DFT results

tetragonal GaMg2AgSe4 in No. 121 by HSE06 hybrid DFT => calculated band gap 2.5 eV
Y2PtGa in P21/m by r2SCAN meta-GGA => energy of formation -1.0 eV per atom